## Au on Te's site in free-standing monolayer 2H-MoTe2
r²SCAN+rVV10 + spin-orbit coupling results
remark: such values missed their lab check
transition level above valence band (+1/0): 0.17 eV
transition level below conduction band (+1/0): 0.86 eV
transition level relative to the vacuum level (+1/0): -4.77 eV
transition level above valence band (0/-1): 0.80 eV
transition level below conduction band (0/-1): 0.24 eV
transition level relative to the vacuum level (0/-1): -4.14 eV

## CH2C(O)CHC(CH)O adsorbed on Ru(0001) precovered with 3.9 O per nm², 1.02 nm² cell
r²SCAN+rVV10//rev-vdW-DF2 results
remark: the same calculation in rev-vdW-DF2 missed its lab check on clean surfaces
formation energy (against CH4(g), H2O(g) and H2(g)): 6.00 eV
change in adsorption energy from the clean surface (positive if weaker): 0.85 eV

## tin substituting for gallium together with added fluorine near the amorphous Al₂O₃/amorphous InGaZnO₄ interface, at a depth of 6.9 Å in amorphous InGaZnO₄ from interface 1
HISS results
remark: one site in one model; includes a wider rearrangement of the stack; not checked against measurements
passivation reaction energy (negative if exothermic) exchanging atoms with F2 molecules (Fermi level at mid-gap of amorphous InGaZnO4): -1.86 eV
passivation reaction energy (negative if exothermic) from HF, releasing 1/2 H2 (Fermi level at mid-gap of amorphous InGaZnO4): 1.18 eV

## bare Si0.5Ge0.5(100), with buckled dimers (p(2×2)), reaction SiH2Cl2 → SiH2Cl* + Cl*, 1.22 nm² cell
optB88-vdW//r²SCAN+rVV10 results
remark: r2SCAN+rVV10 missed its lab check on barriers; a lower path may exist; a lower, reacted state exists; one random arrangement of the alloy
activation barrier (from the adsorbed state): 0.25 eV

## aqueous conversion of [RuO2F(OH)(H2O)] (trigonal bipyramidal, triplet) to [RuOF(OH)3(H2O)] (octahedral, singlet), equation balanced using liquid H2O
ωB97M-V/SMD//B3LYP-D4 with 12 explicit outer waters and a learned potential's vibrations results
remark: not checked against measurements; unsure by about 10 kJ/mol
standard Gibbs energy change at 25 °C: 44.0 kJ/mol

## a C dangling bond (backed by three Si, a C adatom over a second-layer C) with added H near the interface of SiO2 on the polar faces of 4H-SiC, 0.4 Å into the amorphous SiO2 from interface 1, the Si face, (0001), of 4H-SiC against SiO2
HISS results
remark: one site in one model; a metastable level in HSE06; a lower structure may be missing; the same calculation in HSE06 missed its lab check
transition level above valence band of 4H-SiC (+1/0): 0.07 eV

## polar orthorhombic (Pca21) HfO2 with W on 6.25% of the cation sites and compensating vacancies on 3.12% of the cation sites, stress-free, one quasi-random Hf29W2O64 cell, single domain, axis 1 the long one and 3 along the polarization as counted from fluorite
DFT (PBEsol) results
remark: not checked against measurements
piezoelectric constant d33: -2.4 pm/V
piezoelectric constant d31: -4.8 pm/V
piezoelectric constant d32: -1.7 pm/V
piezoelectric constant d15: -3.4 pm/V
piezoelectric constant d24: 6.6 pm/V
piezoelectric constant d33,f of a clamped film (along c): -4.30 pm/V

## rock salt TaC, vacancy on the C sublattice
DFT (PBEsol) results
remark: not checked against measurements
isotropic principal value of the elastic dipole (positive if it expands the crystal): -3.2 eV

## gaseous RuH(PF3)4, name: hydridotetrakis(trifluorophosphine)ruthenium
binary-encounter-Bethe (BEB) theory on Hartree-Fock orbitals with an ωB97M-V threshold results
remark: not checked against measurements; Hartree-Fock's electronic state may differ from DFT's
total electron-impact ionization cross section at 10 eV: 0.166 Å²
total electron-impact ionization cross section at 12 eV: 0.337 Å²
total electron-impact ionization cross section at 15 eV: 1.22 Å²
total electron-impact ionization cross section at 20 eV: 3.36 Å²
total electron-impact ionization cross section at 30 eV: 10.2 Å²
total electron-impact ionization cross section at 50 eV: 18.4 Å²

## surface reaction CH₃CH₂CH₂CH(ads) → CH₃CH₂CH₂C(ads) + H(ads) on ScSi(010) with mixed Sc/Si termination (c < a < b)
harmonic transition-state theory on RPBE//rev-vdW-DF2 results
remark: the program warned about an electronic state
log10 of the forward rate constant in s⁻¹ (200 °C): 3.8
log10 of the forward rate constant in s⁻¹ (300 °C): 5.4
log10 of the forward rate constant in s⁻¹ (400 °C): 6.5
log10 of the backward rate constant in s⁻¹ (300 °C, per site at unit coverages): 3.1

## 3C-SiC (F-43m), interstitial N, 3C polytype, charge 0, spin 1/2, about C2v symmetry, nucleus: Si with 4 C at 1.88 to 1.89 Å, 3.1 Å from the atom with the most spin, mean of 2 alike
DD-PBE0 on HSE06 geometries results
remark: the isotropic part lacks core polarization
isotropic ²⁹Si hyperfine coupling a: -5.79 MHz
axial ²⁹Si hyperfine coupling b (A∥ = a + 2b): -0.56 MHz

## EtSH adsorbed on bare Ge(100), with buckled dimers (p(2×2)), molecular adsorption, coverage 0.78 nm⁻²
ωB97M-V//r²SCAN+rVV10 results
remark: the same calculation in r2SCAN+rVV10 missed its lab check
adsorption energy (negative if bound): -1.19 eV

## CH₃NC on the (111) surface of iridium
optB88-vdW//rev-vdW-DF2 results
remark: the same calculation in rev-vdW-DF2 missed its lab check
formation energy (against CH4(g), NH3(g) and H2(g)): 2.00 eV

## c-Si, substitutional Ge next to a N interstitial defect, charge state +1
DFT (r2SCAN) results
remark: such values missed their lab check; one k-point can split like atoms by about 0.3 eV; the frozen core may make Si's shifts 10 to 20% too large
initial-state Si 2p binding-energy shift from the perfect crystal (one atom 1.1 Å from the defect's centre): 1.08 eV
initial-state Si 2p binding-energy shift from the perfect crystal (one atom 2.1 Å from the defect's centre): 1.39 eV
initial-state Si 2p binding-energy shift from the perfect crystal (mean over 2 atoms 3.0 Å from the defect's centre): 0.16 eV
initial-state Si 2p binding-energy shift from the perfect crystal (mean over 4 atoms 3.4 Å from the defect's centre): 0.34 eV
initial-state Si 2p binding-energy shift from the perfect crystal (one atom 3.7 Å from the defect's centre): 0.98 eV
initial-state Si 2p binding-energy shift from the perfect crystal (one atom 4.0 Å from the defect's centre): 0.48 eV

## unsupported (100) nanosheet comprising 6 cationic layers of m-HfO₂ (P21/c), exchange of one O for 2 Cl on both faces, 1 per face per 27 Å² cell
HSE06 on r²SCAN+rVV10 geometries results
remark: not checked against measurements; the k-mesh can miss a band edge
ionisation energy (mean of both faces): 8.84 eV
electron affinity (mean of both faces): 3.61 eV
calculated band gap (counting any surface states): 5.24 eV

## cubic AlAs (F4̄3m, #216), Si_Al at the ISF on the (111) plane, charge state +1
HSE06 on r²SCAN geometries results
remark: not checked against measurements
segregation energy (on the site nearest the fault plane, negative if bound, from the side of the polar fault on which the guest's energy is lower): 0.039 eV
segregation energy (on the lowest site near the fault, negative if bound, from the side of the polar fault on which the guest's energy is lower): 0.006 eV

## bare Cu2O(111), ordered monolayer of the phosphonic acid C11H25O3P (R-PO(OH)2 → RPO3H* + H*, R = undecyl, H* on a surface anion), 4.84 molecules per nm², 3 per cell
rev-vdW-DF2 results
remark: this kind of calculation missed its lab check; such tilts were far too large; a non-stoichiometric surface may be more stable; not every molecule is bonded to the surface; protons moved, so the layer isn't quite the equation's product; includes a rearrangement of the surface
mean tilt of the tails from the surface normal: 29.3 degrees

## (101̄0)-cut slab of B4 (wurtzite, P63mc) AlN with 6 cationic layers and vacuum on both sides, 2×1 slab, coverage of 4 H₂O per 31 Å² on each face
r²SCAN+rVV10 results
remark: not checked against measurements
mean cation Bader charge in cation layer 1 (counted from the surface, mean of both faces): 2.45 e
mean cation Bader charge in cation layer 2 (counted from the surface, mean of both faces): 2.42 e
mean cation Bader charge in cation layer 3 (counted from the surface, mean of both faces): 2.42 e

## clean Ru(0001) vs. SiOCH modelled as methylated a-SiO₂ with 2.8 Si-CH₃/nm² and 1.4 OH/nm², initial uptake of bis(ethylcyclopentadienyl)ruthenium after the inhibitor CF3COOH (100 Pa; a full layer wherever it stays), precursor supplied at 10 Pa
transition-state theory on r²SCAN+rVV10 (no better than guessing on published processes) results
remark: this method missed its lab check on sticking probabilities; first steps on ideal surfaces, not a film's selectivity; one patch of a glass that a learned potential made; the limits are for a further step that takes 1 s or no time; the slab may have a lower form; this approach missed its lab check on selectivity
lower limit of log10 of the uptake rate on Ru(0001) over that on SiOCH (150 °C): -24.6
upper limit of log10 of the uptake rate on Ru(0001) over that on SiOCH (150 °C): -20.6

## aqueous C6H9NO6, singlet, protonated at amine N and carboxyl O ×2; ligand, in any protonation state: nitrilotriacetate
ωB97M-V/SMD//B3LYP-D4 with no outer waters results
intrinsic atomic orbital charge on the most negative donor atom: -0.74 e
intrinsic atomic orbital charge on the most positive H: 0.440 e

## 2H-WSe2 (P63/mmc), N on Se's site next to interstitial H, 2H polytype, at the measured lattice, charge 0, C3v symmetry, atom: the defect's H, with 1 N as neighbours
DFT (r2SCAN) results
single-atom (Einstein) wavenumber (stiffest axis, with all other atoms held): 3343 cm-1
single-atom (Einstein) wavenumber (middle axis, with all other atoms held): 880 cm-1
single-atom (Einstein) wavenumber (softest axis, with all other atoms held): 874 cm-1

## amorphous SiO_x network with stoichiometry x = 1.5 (represented by Si₄₄O₆₆), reaction Si-O + HF → Si-F + H-O of one molecule with one Si-O bond, one reaction site chosen for its low-lying saddle point, scissile bond 1.66 Å, target Si with a first shell of 3 O and 1 Si, leaving O shared by 2 Si at an angle of 121°
r²SCAN+rVV10 results
remark: this method missed its lab check on reaction energies; the glass is a bond-switching model
reaction energy (from the free gas and the empty glass, negative if favourable): -0.43 eV

## Tc–Te pair (neutral atoms, isolated), lowest potential curve found, separated-atom asymptote set to zero
scalar-relativistic ωB97M-V results
remark: not checked against measurements
interaction energy (1.4 Å apart): 49.13 eV
interaction energy (1.5 Å apart): 31.68 eV
interaction energy (1.6 Å apart): 19.56 eV
interaction energy (1.8 Å apart): 6.369 eV
interaction energy (2 Å apart): 0.444 eV
interaction energy (2.2 Å apart): -2.031 eV

## gas-phase dissociative ionization e⁻ + SnH2(NMe2)2 → SnH2(NMe2)⁺ + NMe2 + 2 e⁻
r²SCAN-D4//ωB97X-D3(BJ) results
remark: not checked against measurements
thermochemical threshold energy at 0 K: 8.85 eV

## interstitial F in amorphous In-Zn oxide (In:Zn = 5:1), at a site where it rests at charge -1 as a fluoride ion, with F bonded to In at 2.14 Å, In at 2.21 Å, Fermi level at the conduction band minimum, against ½F2
HSE06 (relaxed in HSE06) results
remark: a learned potential made the glass; not checked against measurements; one site in one model
formation energy (charge -1): -2.85 eV

## a-Al₂O₃ (7.2 OH/nm²), Mo(CO)6 adsorbed on a full inhibitor layer of trichloro(propyl)silane (bound by Si(nPr)Cl3 + H* → SiC3H7Cl2* + HCl; 2.7 per nm²), less one molecule per cell,, cell footprint 1.11 nm², gas pressure set to 10 Pa
transition-state theory on optB88-vdW//r²SCAN+rVV10 results
remark: not checked against measurements; one patch of a glass that a learned potential made; the slab has a lower form; with estimated vibrations
log10 of the equilibrium fractional coverage by the intact molecule, ignoring reactions (250 °C): -3.3

## CHCCHC adsorbed on Al/Ir-terminated IrAl(110)
rev-vdW-DF2 results
net Bader charge on the adsorbate: -1.68 e
work function change on adsorption (one adsorbate per 1.02 nm²): -0.56 eV
highest harmonic wavenumber of the adsorbate: 3027 cm-1

## reaction NH₃(g) + e⁻ → NH₂⁺(g) + H⁻(g) + e⁻
PBE0-D3(BJ)//ωB97X-D3(BJ) results
remark: not checked against measurements
thermochemical threshold energy at 0 K: 14.92 eV

## O at an interstitial site in low-density amorphous InGaZnO₄, ρ = 4.75 g cm⁻³, at a site where it rests at charge 0 as a peroxide ion, with O bonded to Ga at 1.86 Å, and O bonded to Zn at 1.97 Å, In at 2.14 Å, Fermi level at the conduction band minimum, against ½O2
hybrid DFT (HSE06) results
remark: a learned potential made the glass; not checked against measurements, and a related check on crystals missed; a single hole may be bound too weakly; one site in one model
formation energy (charge -1): 0.32 eV

## gas-phase reaction SiH3(NHMe) → SiH2 + MeNH2
transition-state theory on CCSD(T)//PBE0-D3(BJ) results
remark: not checked against measurements
log10 of the high-pressure rate constant in s⁻¹ (200 °C): -19.2
log10 of the high-pressure rate constant in s⁻¹ (300 °C): -13.6
log10 of the high-pressure rate constant in s⁻¹ (400 °C): -9.6

## bare W(110), reaction AlMe2(OiPr) → AlC4H10O* + CH3* (AlMe2(OiPr) = isopropoxodimethylaluminium) at a full inhibitor layer of butanethiol (bound by BuSH → C4H9* + S* + ½ H2; 2.7 per nm²), 1.48 nm² cell, gas at 10 Pa
transition-state theory on rev-vdW-DF2//r²SCAN+rVV10 results
remark: not checked against measurements; from a constrained structure, not a true saddle; the inhibitors move aside, over an unknown barrier; the top may be a constrained point on the way into the layer; with estimated vibrations
Arrhenius activation energy of the reaction from the adsorbed state (250 °C): 0.71 eV
log10 of the rate constant of the reaction from the adsorbed state in s⁻¹ (250 °C): 6.6
log10 of the reverse rate constant in s⁻¹ (250 °C): -0.9
log10 of the forward rate per site in s⁻¹, ignoring the reverse reaction (250 °C): -3.4

## the (201)[010] symmetric tilt grain boundary in rutile TiO2
DFT (r2SCAN) results
remark: may depend on the cell's size
shortest O-O distance: 2.45 Å
shortest O-Ti distance: 1.74 Å
shortest Ti-Ti distance: 2.79 Å